First-principles data

- orthorhombic Ga2 Mn3 Si1 (Cmmm, no. 65): r2SCAN enthalpy of formation -0.19 eV per atom
- tetragonal selenium trioxide (P-42_1c, no. 114): HSE06+D3(BJ) computed band gap Eg 4.36 eV
- tetragonal Pd6 Sb1 Ta1 (P4/mmm, no. 123): MACE-MPA-0 (machine-learned potential) GH 52.05 GPa, aggregate Young's modulus Y (VRH) 140.1 GPa, second-order elastic constant C11 231.5 GPa, second-order elastic constant C12 120.7 GPa, second-order elastic constant C13 114.4 GPa, second-order elastic constant C33 207.8 GPa
- α-SnS (Pnma): PBEsol (remark: doubtful: it relaxed to a cell whose proportions differ from the given one's by over 8%) hole conductivity effective mass (directional harmonic mean) 0.219 m₀; vs measured: hole mass 0.95 m_e (orthorhombic, density-of-states)
- orthorhombic Fe1 Ni3 Pt1 (Imm2, no. 44): PBEsol enthalpy of formation -0.07 eV per atom
- IrCr2SbO8 (Cmmm), +1.5% uniaxial strain along [001]: CHGNet 0.3.0 (machine-learned potential) volume per atom 11.1 Å³/atom
- rhombohedral F3 H3 Mo1 (R3m, no. 160), external pressure of 12 GPa: rMS-RPBEl (remark: doubtful) electron effective mass m* 2.90 m₀
- hexagonal Ga1 P2 Zr6 (P-62m, no. 189), biaxial ε∥ = -1.5%, (0001) plane: PBEsol volume per atom 18.5 Å³/atom